First-principles data

(010) 180° DW in polar Pca21-phase Hf₀.₇₅₀Zr₀.₂₅₀O₂, with the tetragonal pattern reversed and the polar layers in register, which is locally Pbca, one random arrangement of 168 sites; r²SCAN+rVV10 (remark: not checked against measurements); mean barrier for the wall to move one step, held flat, with oxygen staying in its cation tetrahedron: 636 mJ/m²